Simulation summary

r2SCAN run on Ti10OsSb5 (space group I422, tetragonal) finished: shear modulus = 65 GPa, Young's modulus = 168 GPa
r2SCAN run on YMn2GeC (space group Cmcm), (100) surface finished: work function = 3.91 eV
PBEsol run on PtSbS (space group P213), compare: mixture finished: volume in PBEsol = 19.65 Å³ per atom, formation energy in PBEsol = -0.447 eV per atom
r2SCAN run on RhAl2 (111) (space group Fd-3m, cubic) finished: surface energy = 1.69 J/m²
r²SCAN+DMFT at 600 K with U = 7 eV and a fixed double counting run on MnFeB3 (space group Cmcm, orthorhombic), u: 7.0, double counting: fixed, bands: r2scan, kelvin: 600 finished: magnetic ions' share of the states at the poorer edge of the gap by DMFT, taken as 0 if there is no gap or a wide band sets it = 0.00 %
r2SCAN run on alpha-B6O finished: magnetic moment = 0.00 μB per atom
r2SCAN run on Rb3AuSn4 (space group Pmmn, orthorhombic) finished: formation energy = -0.39 eV per atom
the RPA on the bulk modulus (on r²SCAN's orbitals) run on orthorhombic PtSi (space group Pnma, orthorhombic) finished: bulk modulus by the RPA = 194 GPa